r2SCAN meta-GGA gives CdZnSeS [R3m] an effective longitudinal optical phonon frequency of 32 meV.
r2SCAN meta-GGA gives CdSiAsP [Cc] an effective longitudinal optical phonon frequency of 33 meV.
r2SCAN meta-GGA gives ZnAl2SeS3 [P1] an effective longitudinal optical phonon frequency of 45 meV.
r2SCAN+rVV10 and r2SCAN predicts that Mg3Al2Se6 [R3] has an effective longitudinal optical phonon frequency of 39 meV.
r2SCAN meta-GGA predicts that La2N2S [C2/c] has an effective longitudinal optical phonon frequency of 42 meV.
r2SCAN meta-GGA predicts that Ti3Pt4Bi2Sb2 [I-42m] has an effective longitudinal optical phonon frequency of 26 meV.
r2SCAN+rVV10 and r2SCAN predicts that CsBaVS4 [Pnma] has an effective longitudinal optical phonon frequency of 18 meV.
r2SCAN+rVV10 and r2SCAN predicts that monoclinic silicon monoarsenide has an effective longitudinal optical phonon frequency of 39 meV.
r2SCAN+rVV10 and r2SCAN predicts that β-TeO2 [Pbca] has an effective longitudinal optical phonon frequency of 57 meV.
r2SCAN meta-GGA predicts that Ca4N2S [Cmcm] has an effective longitudinal optical phonon frequency of 49 meV.
r2SCAN+rVV10 and r2SCAN gives příbramite (copper antimony diselenide) [Pnma] an effective longitudinal optical phonon frequency of 15 meV.
r2SCAN meta-GGA gives Ba6SnNb4O18 [R-3m] an effective longitudinal optical phonon frequency of 61 meV.
r2SCAN meta-GGA gives La2SnO5 [Pbam] an effective longitudinal optical phonon frequency of 64 meV.
r2SCAN+rVV10 and r2SCAN predicts that Sr2ZnSbN [P2_1/m] has an effective longitudinal optical phonon frequency of 32 meV.
r2SCAN+rVV10 and r2SCAN predicts that PdSe2O5 [C2/c] has an effective longitudinal optical phonon frequency of 51 meV.
r2SCAN+rVV10 and r2SCAN gives La3AlSe6 [Cmc2_1] an effective longitudinal optical phonon frequency of 26 meV.
r2SCAN meta-GGA gives La2InAlO6 [P2_1/c] an effective longitudinal optical phonon frequency of 66 meV.
r2SCAN meta-GGA gives Ca2PdO4 [Pbam] an effective longitudinal optical phonon frequency of 59 meV.
r2SCAN+rVV10 and r2SCAN gives C12H14N4 [P-1] an effective longitudinal optical phonon frequency of 67 meV.
r2SCAN meta-GGA gives Y3AlO6 [R-3] an effective longitudinal optical phonon frequency of 79 meV.
r2SCAN meta-GGA gives SrSnS3 [Pnma] an effective longitudinal optical phonon frequency of 33 meV.
r2SCAN meta-GGA predicts that InAl3P4 [P-43m] has an effective longitudinal optical phonon frequency of 54 meV.
r2SCAN meta-GGA gives BiGaO3 [Pmc2_1] an effective longitudinal optical phonon frequency of 51 meV.
r2SCAN+rVV10 and r2SCAN predicts that Cd2TeS [P3m1] has an effective longitudinal optical phonon frequency of 28 meV.
r2SCAN+rVV10 and r2SCAN predicts that rock-salt lead polonide has an effective longitudinal optical phonon frequency of 12 meV.